DFT results

Compound & Symmetry & Case & Method & Remark & Result \\
\hline
Au4Al & R-3m & Ga substituting for Al, 1 in 7 & DFT (PBEsol) & - & lattice constant a 2.979 Å; lattice constant c 32.71 Å; mean distance from the doped site to its 12 nearest neighbours 2.817 Å; change in volume per atom 0.073 % \\
tetragonal LaOBiS2 & - & 2D sheet, 1-layer & vdW-DF & - & ionization energy 5.18 eV \\
monoclinic LaYO3 & P2_1/m, monoclinic & - & DFT (PBEsol) & - & lattice constant a 5.858 Å; lattice constant b 3.757 Å; lattice constant c 6.618 Å; density 6.290 g/cm³; mean distance to the nearest neighbour 2.273 Å; β of the conventional cell 90.67 ° \\
cubic Sc2MgS4 & Fd-3m, cubic & - & DFT (PBEsol) & - & formation energy -1.82 eV/atom \\
tetragonal Cd3SeTe2(100) surface & I-4m2, tetragonal & film thickness 9.0 Å & HSE06@PBE & - & calculated smallest direct gap 2.007 eV \\
triclinic Cd3Br4Cl2 & P-1, triclinic & - & r²SCAN+D3(BJ) & - & lattice constant a 6.597 Å; lattice constant b 6.818 Å; lattice constant c 6.825 Å; density 4.852 g/cm³; mean distance to the nearest neighbour 2.709 Å; mean spacing of the layers 6.178 Å \\
Ta2N & P-31m & (10-10) surface, 9.1 Å film & CHGNet 0.3.0 (machine-learned potential) & - & surface energy 1.62 J/m2 \\
orthorhombic TiNiSi(100) surface & Pnma, orthorhombic & film thickness 12.3 Å & DFT-LDA & - & work function 4.68 eV \\
beta-NaS & P6_3/mmc, hexagonal & P-on-S substitution (P_S), 1/16 substitution & r2SCAN meta-GGA & - & calculated widest gap near the Fermi level 0.800 eV; calculated gap between filled and empty levels 0.000 eV \\
WVS2Se2 & P3m1 & As substituting for S (next to 3 W), 25% As & PBE+D3(BJ) & - & density of states within about 0.4 eV of the Fermi level 0.497 states/eV per atom; spin polarisation near the Fermi level -13.39 %; net spin moment of the cell 1.359 μB; largest spin moment on one atom 0.641 μB \\
rhombohedral Ge2Si5 & R3m, rhombohedral & B-on-Si substitution (B_Si) (site 4 of 10), 1/30 substitution & DFT (PBEsol) & doubtful & substitution energy 0.74 eV \\
MnNiAl2 & P4/mmm & (110) surface, 9.9 Å film & DFT (PBE) & - & mean distance to the nearest neighbour 2.484 Å; distance between the film's outermost nuclei 8.121 Å; shortest distance between two atoms 2.421 Å \\
rutile VO2(100) surface & P4_2/mnm, tetragonal & film thickness 9.2 Å & DFT-LDA & - & density of states within about 0.2 eV of the Fermi level 0.434 states/eV per atom; spin polarisation near the Fermi level 86.51 %; largest spin moment on one atom 1.490 μB \\
hcp Cd & - & Ag substitutional (Ag_Cd), doped with 6.25% silver and biaxially strained by +2% in the (0001) plane & DFT (PBE) & - & density of states within about 0.4 eV of the Fermi level 0.325 states/eV per atom \\
WSeTe & - & neutral Te-on-Se antisite (Te_Se) in a sheet, supercell size: 36 atoms & HSE06 hybrid DFT & doubtful & ionization energy 5.59 eV \\
AlBN₂ & No. 156 & B-site Zn, -1% biaxial strain in the (0001) plane, 1/9 doping & DFT (PBEsol) & - & substitution energy 2.85 eV \\